Calculated properties

Q: What does r²SCAN ΔSCF on r²SCAN+rVV10 geometries give for a surface Cu atom (bonded to 9 Cu, and to C of the adsorbate; 0.1 Å above the adsorbate-free surface's top heavy atom; one of 3 alike) beside the adsorbed product of the step SiMe3* → SiMe2* + Me* (earlier: SiMe3(NMe2) dissociates at its bond to NMe2) on bare Cu(111) (coverage 1.14 per nm²) (remark: its lab check passed, but had no case like this; the product may have lower forms)?
A: The core-level Cu 2p3/2 binding energy (from the Fermi level, calibrated to one measured line) is 932.64 eV, the core-level Cu 2p3/2 binding-energy shift (relative to the substrate's own line) is -0.16 eV, the initial-state part of the Cu 2p3/2 shift (relative to the substrate's own line) is -0.18 eV and the final-state (screening) part of the Cu 2p3/2 shift (relative to the substrate's own line) is 0.02 eV.